PBEsol on HSE06 bands + SOC run on indium nitride InN, (0001) in-plane biaxial strain of +1.2% (remark: doubtful) finished: hole mobility at 300 K (in the strained plane, on average) = 45.96 cm²/(V s) [experiment: unstrained InN (wurtzite, P63mc): hole mobility 30 cm²/(V s) (300 K)]
PBEsol on HSE06 bands + SOC run on ScAlN2 (P-4m2), -1% biaxial strain in the (001) plane finished: hole mobility at 300 K (in the strained plane, on average) = 31.01 cm²/(V s)